Calculated properties

We ran r²SCAN+rVV10 on tetragonal As4CdGa2Sn in I-42m (remark: may be too low, without LO-TO splitting) and found that its maximum phonon frequency is 258 1/cm.

We ran r²SCAN+rVV10 on tetragonal Ag2CdSnTe4 in I-42m (remark: may be too low, without LO-TO splitting) and found that its maximum phonon frequency is 192 1/cm.

We ran r²SCAN+rVV10 on orthorhombic ordered Sb2Se1.5S1.5 in Pmc2_1 and found that its maximum phonon frequency is 312 1/cm, its centroid of the phonon DOS is 140 1/cm, its Debye temperature from the mean phonon frequency is 269 K, its widest gap in the phonon density of states is 0 1/cm, its zero-point energy is 26.1 meV per atom and its c_v at 298 K is 0.290 kJ/(kg K).

We ran DFT (r2SCAN) on tetragonal Au2CdF8 in P4/mcc and found that its maximum phonon frequency is 642 1/cm, its centroid of the phonon DOS is 268 1/cm, its Debye temperature from the mean phonon frequency is 513 K, its widest gap in the phonon density of states is 229 1/cm, its zero-point energy is 49.8 meV per atom and its c_v at 298 K is 0.350 kJ/(kg K).

We ran r²SCAN+rVV10 on monoclinic PbRb2Se4Th in P2/m and found that its maximum phonon frequency is 198 1/cm, its ω_LO,max at Γ is 198 1/cm, its centroid of the phonon DOS is 99 1/cm, its Debye temperature from the mean phonon frequency is 190 K, its widest gap in the phonon density of states is 0 1/cm and its zero-point energy is 18.4 meV per atom.

We ran r²SCAN+U on orthorhombic O10Sr4V3 in Immm (remark: has imaginary modes; may be too low, without LO-TO splitting) and found that its maximum phonon frequency is 659 1/cm.

When triclinic CuF6Mo in P-1 is calculated with r²SCAN+U, the maximum phonon frequency is 672 1/cm, the ω_LO,max at Γ is 672 1/cm, the centroid of the phonon DOS is 284 1/cm, the Debye temperature from the mean phonon frequency is 545 K, the widest gap in the phonon density of states is 26 1/cm and the zero-point energy is 52.8 meV per atom.

When Ba2ScIrO6 in Fm-3m is calculated with DFT (r2SCAN) (remark: may be too low, without LO-TO splitting), the maximum phonon frequency is 762 1/cm.

When K3I2Br in P-3m1 is calculated with r²SCAN+rVV10, the maximum phonon frequency is 152 1/cm, the ω_LO,max at Γ is 152 1/cm, the centroid of the phonon DOS is 85 1/cm, the Debye temperature from the mean phonon frequency is 164 K, the widest gap in the phonon density of states is 18 1/cm and the zero-point energy is 15.9 meV per atom.

When cubic FeSiW in F-43m is calculated with DFT (r2SCAN) (remark: may be too low, without LO-TO splitting), the maximum phonon frequency is 446 1/cm.

When trigonal F6Rb2Tc in P-3m1 is calculated with DFT (r2SCAN), the maximum phonon frequency is 619 1/cm, the ω_LO,max at Γ is 619 1/cm, the centroid of the phonon DOS is 237 1/cm, the Debye temperature from the mean phonon frequency is 454 K, the widest gap in the phonon density of states is 224 1/cm and the zero-point energy is 44.0 meV per atom.

We ran DFT (r2SCAN) on BaRuSbO6 in P312 and found that its maximum phonon frequency is 680 1/cm, its ω_LO,max at Γ is 672 1/cm, its centroid of the phonon DOS is 360 1/cm, its Debye temperature from the mean phonon frequency is 690 K, its widest gap in the phonon density of states is 106 1/cm and its zero-point energy is 66.9 meV per atom.